DFT results

| Crystal | Case | Theory | Remark | Result |
|---|---|---|---|---|
| reaction Ru(chd)(CO)3* → Ru(cyclo[CH2CHCHCHCHCH])(CO)3* + H* on Ru(0001) precovered with 3.8 NH per nm² | 1.59 nm² cell, chd: 1,3-cyclohexadiene | harmonic transition-state theory on rev-vdW-DF2 | this method missed its lab check on clean surfaces' barriers; may be too fast, as any rise to the separated fragments isn't counted | log10 k_f(200 °C) in s⁻¹ 8.5; log10 k_f(300 °C) in s⁻¹ 9.4; log10 k_f(400 °C) in s⁻¹ 10.1; log10(s_r) at 300 °C, with s_r the reactive sticking coefficient without blocking by the layer 0.0 |
| elementary step CH3C(CH)N* + * → CH2C(CH)N* + H* on Mo(111) | - | harmonic transition-state theory on optB88-vdW//rev-vdW-DF2 | the same calculation in rev-vdW-DF2 missed its lab check on barriers | log10 k_f(200 °C) in s⁻¹ 3.1; log10 k_f(300 °C) in s⁻¹ 4.8; log10 k_f(400 °C) in s⁻¹ 5.9; base-10 logarithm of the per-site reverse rate constant in s⁻¹ at 300 °C and unit coverages 5.2 |